Calculated properties

Calculations on Pd5In (#187) (keeping the Ag5In lattice) with r²SCAN yield a mean distance to the nearest neighbour of 2.896 Å and a mean distance from the Pd site to its 12 nearest neighbours of 2.970 Å.
Calculations on SrSnSSe (#123) (keeping the SrPbSSe lattice) with r²SCAN yield a mean distance to the nearest neighbour of 3.047 Å and a mean distance from the Sn site to its 6 nearest neighbours of 3.062 Å.
Calculations on CaY2InS (#123) (keeping the CaLa2InS lattice) with PBEsol yield a mean distance to the nearest neighbour of 2.891 Å and a mean distance from the Y site to its 2 nearest neighbours of 2.734 Å.
Calculations on CaAgZn2Al (#44) (keeping the SrAgZn2Al lattice) with r²SCAN yield a mean distance to the nearest neighbour of 2.745 Å and a mean distance from the Ca site to its 16 nearest neighbours of 3.440 Å.
Calculations on Mg2ZnO3 (#139) (+1.6% [001] uniaxial strain, lateral dimensions fixed) with r²SCAN yield a mean distance to the nearest neighbour of 2.114 Å, a shortest distance from O to its first shell of neighbours of 2.114 Å and a longest distance from O to its first shell of neighbours of 2.166 Å.
Calculations on Ti4Co3Cu (Pmmm) (+1.5% shear strain between [100] and [010]) with r²SCAN (remark: doubtful) yield a mean distance to the nearest neighbour of 2.585 Å, a shortest distance from Cu to its first shell of neighbours of 2.591 Å and a longest distance from Cu to its first shell of neighbours of 2.631 Å.
Calculations on In4AlAs4Sb (#160) ([1-100], [11-20] shear strain component = +1.5%) with r²SCAN yield a mean distance to the nearest neighbour of 2.607 Å, a shortest distance from In to its first shell of neighbours of 2.642 Å and a longest distance from In to its first shell of neighbours of 2.834 Å.
With r²SCAN, we obtain for LiCd2GaS4 (#121) (keeping the LiZn2GaS4 lattice) a mean distance to the nearest neighbour of 2.283 Å and a mean distance from the Cd site to its 4 nearest neighbours of 2.438 Å.
With r²SCAN, we obtain for Ti3N4 (#166) (keeping the Hf3N4 lattice) a mean distance to the nearest neighbour of 2.109 Å and a mean distance from the Ti site to its first shell of neighbours of 2.131 Å.
With r²SCAN, we obtain for K2PtSe2 (Immm) (+2.25% shear strain between [100] and [010]) a mean distance to the nearest neighbour of 2.830 Å, a shortest distance from K to its first shell of neighbours of 3.343 Å and a longest distance from K to its first shell of neighbours of 4.304 Å.
Calculations on Ti3Au (#123) ((001) plane strained biaxially by +2%, remaining dimensions unchanged) with r²SCAN yield a mean distance to the nearest neighbour of 2.884 Å, a shortest distance from Au to its first shell of neighbours of 2.882 Å and a longest distance from Au to its first shell of neighbours of 3.020 Å.
Calculations on In3SbSe2 (#139) (+2.4% [110] uniaxial strain, lateral dimensions fixed) with PBEsol yield a mean distance to the nearest neighbour of 2.834 Å, a shortest distance from In to its first shell of neighbours of 2.772 Å and a longest distance from In to its first shell of neighbours of 3.029 Å.
Calculations on VPb2I6 (#12) (keeping the VSn2I6 lattice) with r2SCAN+rVV10 yield a mean distance to the nearest neighbour of 3.018 Å and a mean distance from the Pb site to its 6 nearest neighbours of 3.196 Å.
Calculations on CrB-type NbB (#63) ((010) plane strained biaxially by +4.5%, remaining dimensions unchanged) with r²SCAN yield a mean distance to the nearest neighbour of 2.220 Å, a shortest distance from Nb to its first shell of neighbours of 2.482 Å and a longest distance from Nb to its first shell of neighbours of 2.586 Å.
Calculations on Cd2ZnSe3 (#156) (keeping the Cd2ZnS3 lattice) with r²SCAN yield a mean distance to the nearest neighbour of 2.445 Å and a mean distance from the Se site to its 4 nearest neighbours of 2.480 Å.
Calculations on RbAg2F3 (Immm) (on the lattice of RbNa2F3) with PBEsol yield a mean distance to the nearest neighbour of 2.337 Å and a mean distance from the Ag site to its 5 nearest neighbours of 2.326 Å.
With r²SCAN, we obtain for BaCaCuAl (R3m) (on the lattice of BaCaCuGa) a mean distance to the nearest neighbour of 2.897 Å and a mean distance from the Al site to its 3 nearest neighbours of 2.532 Å.
With r²SCAN, we obtain for Ni3S (#63) ((001) plane strained biaxially by +4.5%, remaining dimensions unchanged) a mean distance to the nearest neighbour of 2.203 Å, a shortest distance from Ni to its first shell of neighbours of 2.160 Å and a longest distance from Ni to its first shell of neighbours of 2.253 Å.
With r²SCAN, we obtain for Ba2MnO3 (#71) (keeping the Sr2MnO3 lattice) a mean distance to the nearest neighbour of 2.122 Å and a mean distance from the Ba site to its 7 nearest neighbours of 2.622 Å.
Calculations on Ga5Si (#189) (keeping the Al5Si lattice) with r²SCAN yield a mean distance to the nearest neighbour of 2.779 Å and a mean distance from the Ga site to its 12 nearest neighbours of 2.805 Å.
Calculations on MnP-type PdSi (-3.6% [001] uniaxial strain, lateral dimensions fixed) with r²SCAN yield a mean distance to the nearest neighbour of 2.420 Å, a shortest distance from Pd to its first shell of neighbours of 2.420 Å and a longest distance from Pd to its first shell of neighbours of 2.875 Å.
Calculations on KAgSe (#129) ([001], [110] shear strain component = +3.6%) with HSE06 yield a mean distance to the nearest neighbour of 2.974 Å, a shortest distance from Se to its first shell of neighbours of 2.799 Å and a longest distance from Se to its first shell of neighbours of 2.820 Å.
With PBEsol, we obtain for ZrMoSiGe (#25) (keeping the TiMoSiGe lattice) a mean distance to the nearest neighbour of 2.556 Å and a mean distance from the Zr site to its 12 nearest neighbours of 2.843 Å.
With r²SCAN, we obtain for BaZnGa2Al (#119) (+2% [001] uniaxial strain, lateral dimensions fixed) a mean distance to the nearest neighbour of 2.824 Å, a shortest distance from Al to its first shell of neighbours of 2.672 Å and a longest distance from Al to its first shell of neighbours of 2.672 Å.
Calculations on beta-MoB (#63) ((100) plane strained biaxially by +3.6%, remaining dimensions unchanged) with r²SCAN yield a mean distance to the nearest neighbour of 2.131 Å, a shortest distance from Mo to its first shell of neighbours of 2.361 Å and a longest distance from Mo to its first shell of neighbours of 2.626 Å.
Calculations on Sn2Ge3S2Te3 (Cm) (+1% uniaxial strain along [100], other dimensions held) with HSE06 yield a mean distance to the nearest neighbour of 2.673 Å and a shortest distance from Ge to its first shell of neighbours of 2.443 Å.
Calculations on FrFeF6 (#148) (keeping the FrOsF6 lattice) with HSE06 yield a mean distance to the nearest neighbour of 1.946 Å and a mean distance from the Fe site to its 6 nearest neighbours of 1.745 Å.
Calculations on Sr2AuP (R3m) (on the lattice of Ba2AuP) with r²SCAN yield a mean distance to the nearest neighbour of 3.216 Å and a mean distance from the Sr site to its 6 nearest neighbours of 3.347 Å.
Calculations on CdTe ([001], [110] shear strain component = +2.25%) with r²SCAN yield a mean distance to the nearest neighbour of 2.834 Å, a shortest distance from Cd to its first shell of neighbours of 2.834 Å and a longest distance from Cd to its first shell of neighbours of 2.846 Å.
With r²SCAN, we obtain for TiNbPt6 (#123) (keeping the TiNbRu6 lattice) a mean distance to the nearest neighbour of 2.710 Å and a mean distance from the Pt site to its 12 nearest neighbours of 2.722 Å.
Calculations on In2Al2P3As (#115) (keeping the In2Ga2P3As lattice) with r²SCAN yield a mean distance to the nearest neighbour of 2.458 Å and a mean distance from the Al site to its 4 nearest neighbours of 2.401 Å.
Calculations on ilmenite-type LiNbO3 (#148) ([1-100], [11-20] shear strain component = +1.5%) with HSE06 yield a mean distance to the nearest neighbour of 1.926 Å, a shortest distance from Nb to its first shell of neighbours of 1.871 Å and a longest distance from Nb to its first shell of neighbours of 2.127 Å.